Computed values

At the PBEsol on HSE06 geometries level, the Nᵢ-Hᵢ complex in m-HfO₂ (charge -1, spin 1/2, about C1 symmetry, nucleus: Hf with 7 O at 2.05 to 2.36 Å and 1 N at 2.32 Å, 2.32 Å from the atom with the most spin) (remark: this charge is never the stable one; the isotropic part lacks core polarization) shows an isotropic hyperfine coupling constant of ¹⁷⁷Hf of 37.0 MHz and a ¹⁷⁷Hf anisotropic hyperfine parameter b (A∥ = a + 2b) of 4.71 MHz.